DFT results

tetragonal Zr2GeSiO8 (I-4) by WC => V/N 10.2 A^3/atom
MgCd2ZnS4 (P3m1), -1.2% uniaxial strain along [11-20] by PET-MAD-S 1.6 (machine-learned potential) => elastic strain energy 0.647 meV atom⁻¹, uniaxial normal stress (compression negative) -0.708 GPa
orthorhombic MnPC (Pmm2) by DFT (PBEsol) => average DOS within approximately ±0.2 eV of the Fermi level 0.535 states/eV per atom, degree of spin polarisation around EF -39.07 %, largest atomic spin magnetic moment 3.093 μB
monoclinic Pb2SeSO6 (Pm) by MACE-MPA-0 (machine-learned potential) => enthalpy of formation -1.33 eV per atom
hexagonal VB2, uniaxial [1-100] strain of +1.6% by DFT (PBEsol) => lowest optical-branch frequency at the BZ center (negative for an imaginary mode) 468.1 cm^-1
orthorhombic Sc2Ta2GaAs (F222), biaxial ε∥ = -0.8%, (010) plane by PET-MAD-S 1.6 (machine-learned potential) => elastic strain energy 1.601 meV atom⁻¹, avg. in-plane stress (+ = tension) -1.812 GPa
Al5Sb3Bi2 (R3m) by PET-OMat-S (machine-learned potential) => single-crystal elastic constant C44 22.89 GPa
ScInN2 (C2/m) by DFT (PBEsol) => enthalpy of formation -0.93 eV per atom